{"formula": "ordered Ge0.75Si0.25", "sg": "P3m1", "case": "+2.4% isotropic strain within the (0001) plane", "xc": "GFN1-xTB (tight binding)", "lowest optical phonon at the zone centre (negative if imaginary) [cm⁻¹]": 45.77}
{"formula": "In3GaSe4", "case": "sheet", "xc": "MS2", "electron effective mass [electron masses]": 0.19}
{"formula": "Ga5NP3As", "sg": "Cm", "xc": "PET-OMat-S (machine-learned potential)", "bulk modulus [GPa]": 79}
{"formula": "MgCd2ZnS4", "sg": "Pmmm", "xc": "PBE", "remark": "without LO-TO splitting", "highest zone-center phonon [cm⁻¹]": 282}